First-principles data

r²SCAN with spin–orbit coupling run on Sr2ZnO3 (Immm) finished: valence spin splitting = 0.00 meV, valence spin splitting coefficient α = 0.00 eV Å, conduction spin splitting = 0.00 meV, conduction spin splitting coefficient α = 0.00 eV Å
r²SCAN+rVV10 run on Ba₆SeS₅ (C2/m, #12) finished: elastic constant (C46) = 12.0 GPa
r²SCAN+rVV10 run on C₄H₈CuF₂N₂O₂ (P2₁/c, #14) finished: elastic constant (C11) = 32.0 GPa, elastic constant (C12) = 13.7 GPa, elastic constant (C13) = 7.8 GPa, elastic constant (C22) = 37.9 GPa, elastic constant (C23) = 19.3 GPa, elastic constant (C33) = 29.7 GPa
r²SCAN+rVV10 run on K₈I₃BrCl₄ (R-3m, #166) finished: volume = 35.4 Å³ per atom
r²SCAN+rVV10 run on Zn(NO3)2·2H2O (P21/c) finished: electron mass (at 2° from the normal to the bc plane) = 3.1 m_e, electron mass (at 2° from c) = 9.4 m_e, electron mass (along b) = 11 m_e
r²SCAN+rVV10 run on C28H40B2N8Ni (P-1) finished: calculated band gap = 2.30 eV
DFT (r2SCAN) run on Y₂Zr₂GaSb (I4mm, #107) finished: mean interband ε2 from 800 to 2500 nm = 28
DFT (r2SCAN) run on Na2Sc2PaS6 (C2/m) finished: calculated band gap = 0.27 eV